DFT results

## SiPN₃ (space group P2₁, monoclinic), electrons
HSE06 with spin–orbit coupling results
highest power factor over relaxation time (300 K): 17 ×10¹⁰ W/(m K² s)
highest power factor over relaxation time (600 K): 60 ×10¹⁰ W/(m K² s)
highest power factor over relaxation time (900 K): 100 ×10¹⁰ W/(m K² s)

## GeP2Se6 (space group R3), holes
r2SCAN with spin–orbit coupling results
remark: The undoped crystal's own electrons and holes change the coefficient by 10 μV/K or more up to 10¹⁸ per cm³ at 600 K and up to 10²⁰ at 900 K, and the second set's often at heavier doping and lower temperature too. Those values, of which some even have their sign reversed, hang on the gap, and on giving electrons and holes the same relaxation time. r2SCAN usually makes a gap too narrow. HSE06 gives these bands a gap of 1.01 eV
highest power factor over relaxation time (300 K): 25 ×10¹⁰ W/(m K² s)
highest power factor over relaxation time (600 K): 43 ×10¹⁰ W/(m K² s)
highest power factor over relaxation time (900 K): 49 ×10¹⁰ W/(m K² s)

## Si₂TeSe₃ (space group Cm, monoclinic), electrons
r2SCAN with spin–orbit coupling results
highest power factor over relaxation time (300 K): 3.6 ×10¹⁰ W/(m K² s)
highest power factor over relaxation time (600 K): 13 ×10¹⁰ W/(m K² s)
highest power factor over relaxation time (900 K): 24 ×10¹⁰ W/(m K² s)

## rock-salt CaTe (space group Fm-3m), electrons
r2SCAN with spin–orbit coupling results
highest power factor over relaxation time (300 K): 11 ×10¹⁰ W/(m K² s)
highest power factor over relaxation time (600 K): 29 ×10¹⁰ W/(m K² s)
highest power factor over relaxation time (900 K): 52 ×10¹⁰ W/(m K² s)

## Cs₂PtH₆ (space group Fm3̄m, cubic), electrons
r2SCAN with spin–orbit coupling results
highest power factor over relaxation time (300 K): 15 ×10¹⁰ W/(m K² s)
highest power factor over relaxation time (600 K): 37 ×10¹⁰ W/(m K² s)
highest power factor over relaxation time (900 K): 54 ×10¹⁰ W/(m K² s)

## wurtzite AlSb, holes
r2SCAN with spin–orbit coupling results
remark: The undoped crystal's own electrons and holes change the coefficient by 10 μV/K or more up to 10¹⁸ per cm³ at 900 K, and the second set's often at heavier doping and lower temperature too. Those values hang on the gap, and on giving electrons and holes the same relaxation time. r2SCAN usually makes a gap too narrow. HSE06 gives these bands a gap of 1.42 eV
highest power factor over relaxation time (with a coefficient of at least 100 microvolt per K, 300 K): 3.3 ×10¹⁰ W/(m K² s)

## stannite-type Cu₂ZnSiS₄, electrons
HSE06 with spin–orbit coupling results
highest power factor over relaxation time (with a coefficient of at least 100 microvolt per K, 300 K): 2.0 ×10¹⁰ W/(m K² s)
highest power factor over relaxation time (with a coefficient of at least 100 microvolt per K, 600 K): 6.8 ×10¹⁰ W/(m K² s)

## chalcopyrite BeSiAs₂, holes
HSE06 with spin–orbit coupling results
highest power factor over relaxation time (with a coefficient of at least 100 microvolt per K, 300 K): 7.5 ×10¹⁰ W/(m K² s)
highest power factor over relaxation time (with a coefficient of at least 100 microvolt per K, 600 K): 30 ×10¹⁰ W/(m K² s)